compound & space group & functional & result \\
\hline
tetragonal Cu2KAs2 & I4/mmm, No. 139 & rev-vdW-DF2 & cell volume per atom 19 Å3/atom \\
orthorhombic Hg3K2Se4 & Ibam, No. 72 & r2SCAN+rVV10 & largest principal effective mass of holes 3.08 m_e; energy separation to the next band at the valence band maximum 0.27 eV; minimum energy separation to the next conduction band for states near the CBM 0.74 eV; smallest energy separation to the next band among states near the valence band maximum 0.01 eV; magnitude of the exchange splitting of the conduction band edge 0.00 eV; magnitude of the exchange splitting of the valence band edge 0.00 eV \\
SrPtSi & I41md & r²SCAN & formation enthalpy -1.0 eV/atom \\
α-Na2B4O7 & - & r2SCAN+rVV10 & total magnetic moment per atom 0.0 μB/atom \\
cubic SrGe3 & Pm-3m, No. 221 & r²SCAN & formation enthalpy -0.1 eV/atom \\
Hg2PO3F & Cm & r2SCAN+rVV10 & ε_s 8 \\
La2AlO3N & I4mm & r²SCAN & cell volume per atom 13 Å3/atom \\
orthorhombic Re2ZrSc4C7 & Cmmm, No. 65 & r2SCAN+rVV10 & cell volume per atom 12 Å3/atom \\